DFT-HSE06 run on SrNi₂Si₂ (space group I4/mmm, #139), biaxially strained by -2.4% in the (001) plane finished: average volume per atom = 17 Å^3/atom
SevenNet-l3i5 (machine-learned potential) run on Rb₂AcLaSe₄ (space group P2/m, #10) (remark: without LO-TO splitting) finished: maximum zone-center phonon frequency (no LO-TO splitting) = 136 cm^-1
vdW-DF2 run on Ba₄AgAs (space group P2/m, #10) finished: formation energy from the elements = -0.5 eV/atom
PET-OMAD-S (machine-learned potential) run on Cu₂CdSnS₂Se₂ (space group C2, #5) finished: average volume per atom = 22 Å^3/atom
DFT-PBEsol run on GeSb₂Se₂Te₂ (space group R3̄m, #166), biaxially strained by +1% in the (101̄0) plane finished: average volume per atom = 27 Å^3/atom
SCAN run on SnTiO₃ (space group P2₁/m, #11) (remark: doubtful) finished: electron effective mass m* = 3.51 m0
DFT-r2SCAN run on Au₂B₂STe₂Se (space group C2, #5) finished: min. optical phonon freq. at Γ (imag. as negative) = -28.22 cm^-1
HISS run on Ag₄Zn₂SnGeS₈ (space group P1, #1) finished: calculated band gap = 2.7 eV
MN12-SX run on SrBe₂PAs (space group I4mm, #107) finished: calculated direct band gap = 1.173 eV
DFT-r2SCAN run on AgLi₄NBr₂ (space group R3̄m, #166), with the lattice vectors of NaLi₄NBr₂ finished: average nearest-neighbor distance = 2.288 Å, ⟨d⟩ from the Ag site to its 6 NNs = 2.884 Å
PBEsol+D3(BJ)-ATM run on BaSnN₂ (space group I4̄2d, #122) finished: static relative permittivity = 18
MS1 run on Nb2CSi (space group Pmn21) finished: average DOS within approximately ±0.2 eV of the Fermi level = 0.351 states/eV per atom
DFT-HSE06 run on In₂AlGaAs₂Sb₂ (space group Pm, #6), (001) biaxial strain, ε∥ = +3%, ε⊥ = 0 finished: calculated band gap = 0.2 eV
DFT (LDA) run on MgZnPb₂Br₈ (space group C2/m, #12) finished: average volume per atom = 27 Å^3/atom
DFT (LDA) run on RuRhAl₂ (space group Fm3̄m, #225) finished: average volume per atom = 13 Å^3/atom
DFT-r2SCAN run on half-Heusler ScPtSb (space group F-43m), -3% biaxial strain in the (110) plane finished: calculated direct band gap = 1.057 eV